Computed values

According to DFT-PBEsol, TiCu6Al (Pmm2) has a unit cell dimension a of 4.263 Å, a length of lattice vector b of 5.087 Å and a c-axis length of 4.505 Å.
According to DFT-PBEsol, Cl at the S position (ClS) in monoclinic KLuS2 (C2/m) (under -1.5% of biaxial strain in the (10-10) plane, 1 in 18) has a unit cell dimension a of 6.813 Å, a length of lattice vector b of 3.850 Å, a c-axis length of 7.464 Å, an average distance from the impurity site to the 3 nearest atoms of 2.820 Å and a change in cell volume per atom of -0.256 %.
According to PBE+D3(BJ), hexagonal TaWMo2Se8 (P-6m2) has a unit cell dimension a of 3.318 Å and a c-axis length of 25.40 Å.
As measured, NaBa2ReO6 (Fm-3m) has a = 8.296 Å (cubic ordered perovskite). According to DFT-PBEsol, NaBa2ReO6 (Fm-3m) has a unit cell dimension a of 8.291 Å, a mass density of 6.757 g/cm3, a mean nearest-neighbour distance of 2.136 Å and a mean nearest-neighbour (NN) distance of barium for a coordination number of 12 of 2.937 Å.
According to PBE+D3(BJ), In at the Zr position (InZr) in trigonal ZrSnSe4 (P-3m1) (11.1% In) has a unit cell dimension a of 3.794 Å, a c-axis length of 12.04 Å, an average distance from the impurity site to the 6 nearest atoms of 2.780 Å and a change in cell volume per atom of -0.059 %.
According to DFT-PBEsol, a film with its surfaces parallel to the (001) planes of Co2Ni2Cu (about 12 Å thick (on the ordered crystal's own axes)) has a unit cell dimension a of 2.456 Å, a length of lattice vector b of 3.470 Å, a mean nearest-neighbour distance of 2.405 Å and a vertical height h between the lowest and highest atoms of 11.03 Å.
At the DFT-PBEsol level, O at the N position (ON) (next to 2 Nb and 4 Ta) in orthorhombic ordered Ta0.5Nb0.5N (Pmm2) (12.5% O) shows a unit cell dimension a of 2.872 Å, a length of lattice vector b of 2.929 Å, a c-axis length of 5.074 Å, an average distance from the impurity site to the 6 nearest atoms of 2.242 Å and a change in cell volume per atom of 0.297 %.
When Pb3O4 (P42/mbc) is measured, a = 8.815, c = 6.565 Å (minium, 298 K, X-ray diffraction). At the DFT-PBEsol level, tetragonal Pb3O4 (P4_2/mbc) shows a unit cell dimension a of 8.825 Å and a c-axis length of 6.674 Å.
According to DFT-PBEsol, Cl at the O position (ClO) (site 2 of 5) in monoclinic ordered Ge0.5Si0.5O2 (C2) (1 in 24) has a unit cell dimension a of 8.999 Å, a length of lattice vector b of 5.143 Å, a c-axis length of 8.532 Å, an average distance from the impurity site to the 2 nearest atoms of 2.215 Å and a change in cell volume per atom of 4.288 %.
At the DFT-PBE level, Al substituting for Pb in tetragonal PbTiO3 (P4mm) (10% Al) shows a unit cell dimension a of 3.846 Å, a c-axis length of 4.780 Å, an average distance from the impurity site to the 4 nearest atoms of 1.806 Å and a change in cell volume per atom of 0.402 %.
According to DFT (r2SCAN), O substituting for N (next to 6 Zr) in Zr4NbN5 (C2/m) (10% O) has a unit cell dimension a of 10.71 Å, a length of lattice vector b of 3.223 Å, a c-axis length of 7.904 Å, an average distance from the impurity site to the 6 nearest atoms of 2.387 Å and a change in cell volume per atom of 0.415 %.
According to DFT-PBE, Pd2GeSi (Pmn21) has a unit cell dimension a of 3.463 Å, a length of lattice vector b of 5.823 Å, a c-axis length of 6.273 Å, a mass density of 8.232 g/cm3, a mean nearest-neighbour distance of 2.496 Å and a shortest interatomic distance of 2.451 Å.
According to DFT-PBEsol, Cd at the In position (CdIn) in rhombohedral NaInF4 (R-3m) (1 in 4) has a unit cell dimension a of 3.833 Å, a c-axis length of 18.13 Å, an average distance from the impurity site to the 8 nearest atoms of 2.276 Å and a change in cell volume per atom of 0.083 %.
At the DFT-PBE level, Nb at the Hf position (NbHf) in trigonal HfMoC2 (P-3m1) (1 in 9) shows a unit cell dimension a of 3.140 Å, a c-axis length of 5.556 Å, an average distance from the impurity site to the 6 nearest atoms of 2.308 Å and a change in cell volume per atom of -0.696 %.
At the PBE+D3(BJ) level, monoclinic NbWS2Se2 (Cm) shows a unit cell dimension a of 12.31 Å, a length of lattice vector b of 3.288 Å, a c-axis length of 5.705 Å, a mass density of 7.274 g/cm3, a mean nearest-neighbour distance of 2.469 Å and an angle β between the conventional lattice vectors a and c of 99.47 degrees.
At the DFT-PBE level, Sb at the Hg position (SbHg) (site 2 of 3) in hexagonal HgS (P6_3mc) (1 in 18) shows a unit cell dimension a of 4.277 Å, a c-axis length of 20.76 Å, an average distance from the impurity site to the 4 nearest atoms of 2.678 Å and a change in cell volume per atom of 1.869 %.
According to DFT-PBE, monoclinic Zr4PtPd3Si4 (Pm) has a unit cell dimension a of 6.652 Å, a length of lattice vector b of 3.915 Å, a c-axis length of 7.642 Å, a mass density of 8.274 g/cm3, a mean nearest-neighbour distance of 2.587 Å and an angle β between the conventional lattice vectors a and c of 90.13 degrees.
According to DFT-PBE, rhombohedral ZrTaC2 (R-3m) has a unit cell dimension a of 3.236 Å, a c-axis length of 15.94 Å, a mass density of 10.21 g/cm3, a mean nearest-neighbour distance of 2.272 Å and a shortest interatomic distance of 2.251 Å.
At the DFT (r2SCAN) level, P substituting for Se in K2SeS2 (Cc) (1 in 6) shows a unit cell dimension a of 7.426 Å, a length of lattice vector b of 10.03 Å, a c-axis length of 7.534 Å, an average distance from the impurity site to the 2 nearest atoms of 2.088 Å and a change in cell volume per atom of 0.267 %.
At the DFT-PBE level, cubic ordered AgBr0.75Cl0.25 (Pm-3m) shows a unit cell dimension a of 5.786 Å.
At the DFT (LDA) level, Sc at the Al position (ScAl) (site 4 of 4) in trigonal GaAl2N3 (P3m1) (8.33% Sc) shows a unit cell dimension a of 3.137 Å, a c-axis length of 15.09 Å, an average distance from the impurity site to the 4 nearest atoms of 2.042 Å and a change in cell volume per atom of 1.693 %.
According to DFT (r2SCAN), BaTaO3 (Pm-3m) has a unit cell dimension a of 4.096 Å.
According to DFT-PBEsol, Nb substituting for Ti in Mg2TiSiO6 (R3) (1 in 4) has a unit cell dimension a of 4.957 Å, a c-axis length of 13.55 Å, an average distance from the impurity site to the 6 nearest atoms of 2.013 Å and a change in cell volume per atom of 1.358 %.
At the DFT-PBE level, rhombohedral ordered Si0.5Ge0.5 (R-3m) shows a unit cell dimension a of 3.971 Å, a c-axis length of 19.41 Å, a mass density of 3.785 g/cm3, a mean nearest-neighbour distance of 2.397 Å and a minimum interatomic distance excluding H atoms of 2.363 Å.
At the DFT-PBE level, Mn at the Si position (MnSi) in trigonal Ge6SiC (P3m1) (1 in 4) shows a unit cell dimension a of 3.835 Å, a c-axis length of 12.86 Å, an average distance from the impurity site to the 4 nearest atoms of 2.401 Å and a change in cell volume per atom of 0.084 %.
At the DFT (LDA) level, Hg at the Cd position (HgCd) (site 3 of 4) in rhombohedral Cd6Se5Te (R3) (1 in 12) shows a unit cell dimension a of 7.465 Å, a c-axis length of 21.14 Å, an average distance from the impurity site to the 4 nearest atoms of 2.674 Å and a change in cell volume per atom of 0.199 %.
According to PBE+D3(BJ), Sb at the W position (SbW) (site 1 of 2) in trigonal W2Mo2S5Se3 (P3m1) (1 in 6) has a unit cell dimension a of 3.251 Å, a c-axis length of 24.49 Å, an average distance from the impurity site to the 6 nearest atoms of 2.601 Å and a change in cell volume per atom of 2.479 %.
According to PBE+D3(BJ), NbWSe3S (Cm) has a unit cell dimension a of 11.52 Å, a length of lattice vector b of 6.634 Å, a c-axis length of 7.231 Å, a mass density of 7.707 g/cm3, a mean nearest-neighbour distance of 2.489 Å and an angle β between the conventional lattice vectors a and c of 121.6 degrees.
According to DFT-PBE, monoclinic MgZn2O3 (Cm) has a unit cell dimension a of 11.94 Å, a length of lattice vector b of 3.298 Å, a c-axis length of 7.745 Å, a mass density of 4.561 g/cm3, a mean nearest-neighbour distance of 1.994 Å and an angle β between the conventional lattice vectors a and c of 104.2 degrees.
In experiments on Fe3Ge (Pm-3m), a = 3.66 Å (cubic L1_2 (ε1)). At the DFT-PBEsol level, L12 Fe3Ge shows a unit cell dimension a of 3.584 Å.
At the DFT-PBEsol level, Al at the Ni position (AlNi) (site 4 of 4) in orthorhombic Fe2PtNi9 (Cmmm) (5.56% Al) shows a unit cell dimension a of 5.017 Å, a length of lattice vector b of 15.00 Å, a c-axis length of 3.530 Å, an average distance from the impurity site to the 12 nearest atoms of 2.506 Å and a change in cell volume per atom of 0.873 %.
At the DFT-PBE level, cubic LiAg2Cd (Fm-3m) shows a unit cell dimension a of 6.600 Å, a mass density of 7.741 g/cm3, a mean nearest-neighbour distance of 2.858 Å and a shortest interatomic distance of 2.858 Å.